Simulation summary

HMe-amd adsorbed on Al/Sc-terminated Al3Sc(111), HMe-amd: N,N'-dimethylacetamidine / RPBE//rev-vdW-DF2 (remark: the same calculation in rev-vdW-DF2 missed its lab check) / chemisorption or physisorption energy (negative if bound): -0.23 eV / E_form (ref. CH₄(g), NH₃(g), H₂(g)): 5.09 eV
atomic Cl adsorbed on bare Si(100), with buckled dimers (p(2×2)), coverage 0.85 per nm² / r2SCAN+rVV10 (remark: this method missed its lab check) / E_slab+ads − E_slab − E_ads,free: -4.05 eV / adsorption energy referenced to half a gas-phase Cl₂ molecule: -2.74 eV
AsMe3 adsorbed on α-cristobalite SiO2(101) with 4.9 single silanols per nm², molecularly adsorbed at 0.61 per nm² / ωB97M-V//r2SCAN+rVV10 (remark: the same calculation in r2SCAN+rVV10 missed its lab check) / E_slab+ads − E_slab − E_ads,free: -0.56 eV
MoO₂Cl₂ on AlN(0001) with 75% of top Al sites capped by NH₂ and 25% by NH₃, molecularly adsorbed at 1.00 per nm² / HSE06-D3//r2SCAN+rVV10 (remark: not checked against measurements; the slab has an unscreened polarization field) / E_slab+ads − E_slab − E_ads,free: -0.74 eV